First-principles data

crystal	symmetry	functional	remark	In4AlP3As2–Ga4AlP3As2 mixing energy (I-4m2 endmembers as reference) [meV/atom]
AlAs2Ga3InP3	C222	r2SCAN+D3(BJ)	doubtful: it includes the strain energy of another functional's geometry	11.72